{"compound": "Mn₂Sr₂O₅", "space_group": "Pbam, No. 55", "system": "manganese-site titanium, 1/8 substitution", "method": "r²SCAN", "remark": "not the ground state", "substitution energy E_sub [eV]": -3.39}
{"compound": "Ca₃SbBr₃", "space_group": "Pm3̄m, No. 221", "system": "neutral antimony-on-bromine antisite, calculated in a cell of 28 atoms", "method": "GGA-PBEsol", "remark": "doubtful: the moment doesn't fit the electron count, so bands are partly filled on this k-mesh", "theoretical max. energy gap near EF [eV]": 0.851, "theoretical E_LUMO − E_HOMO [eV]": 0.000}
{"compound": "In₂Bi₂Te₅S", "space_group": "Pm, No. 6", "method": "HSE06+D3(BJ)", "average volume per atom [A^3/atom]": 29.4}
{"compound": "AlCaSiN₃", "space_group": "P2₁, No. 4", "system": "(100) surface plane, 4.9 Å thick", "method": "GGA-PBEsol", "EA [eV]": 1.39}
{"compound": "SnPb₄Se₅", "space_group": "C2/m, No. 12", "system": "(100) surface plane, 12.4 Å thick", "method": "GGA-PBEsol", "theoretical minimum direct band gap [eV]": 0.652}
{"compound": "GaIn₂P₃", "space_group": "P4̄m2, No. 115", "method": "HISS+SOC", "theoretical VBM–CBM gap [eV]": 1.93}
{"compound": "Cu2GeSeTe2", "space_group": "Imm2", "system": "(010) surface, 12.3 Å film", "method": "SCAN+rVV10", "remark": "doubtful: it includes the strain energy of another functional's geometry", "surface energy γ [J/m²]": 0.43}
{"compound": "perovskite ZnGeO₃", "space_group": "Pnma, No. 62", "method": "HSE", "theoretical max. energy gap near EF [eV]": 3.967, "theoretical E_LUMO − E_HOMO [eV]": 3.967}
{"compound": "tetragonal perovskite HfSrO₃", "system": "hafnium-site bismuth, 1/8 substitution", "method": "r²SCAN", "a-axis lattice constant [angstrom]": 5.770, "c lattice constant [angstrom]": 8.357, "⟨d⟩ from the doped site to its 6 NNs [angstrom]": 2.183, "ΔV_atom/V_atom [%]": 1.703}
{"compound": "AlPd₅Sc₂", "space_group": "Pbam, No. 55", "system": "neutral palladium monovacancy (next to 2 Al, 6 Pd and 4 Sc), calculated in a cell of 32 atoms", "method": "r²SCAN", "DOS within ~0.4 eV of EF [states/eV per atom]": 0.461}
{"compound": "VNa₃Br₆", "space_group": "C2, No. 5", "system": "(100) surface plane, 10.1 Å thick", "method": "r2SCAN+D3(BJ)", "remark": "doubtful: it includes the strain energy of another functional's geometry", "surface energy γ [J/m²]": 0.27}
{"compound": "ThAsS", "space_group": "P4/nmm, No. 129", "system": "(101) surface plane, 14.3 Å thick", "method": "PET-OMat-S (machine-learned potential)", "surface energy γ [J/m²]": 0.77}